SrAu2Ga2Sn, slab cut parallel to the (11-20) plane, about 9 Å thick | OFR2 | calculated energy gap: 0.0 eV
pseudobrookite-type Sc2TiO5 | TM | calculated energy gap: 3.3 eV
CdZn4Se4Te (space group Imm2), (010) surface, 8.2 Å film | HSE06 | calculated energy gap: 1.9 eV
TlO3Cl (space group R3m), (11-20) surface, 8.9 Å film | HSE06 | calculated energy gap: 5.3 eV